DFT results

1. Sc2ZrAgCu2Al3 in Amm2: DFT (PBEsol) heat of formation -0.41 eV/atom